First-principles data

MgF2 (110), top Mg atom (originally bonded to 5 F) carrying 1 OH (the surface has 1 F fewer), A = 1.58 nm² per surface cell
functional: r²SCAN+rVV10
Bader net atomic charge (NAC) of Mg: 1.79 e
combined Bader charge of the ligands: -0.85 e
displacement of the Mg atom away from the surface: 0.02 Å
minimum Mg-surface bond length: 1.92 Å
number of surface bonds retained by the Mg atom: 4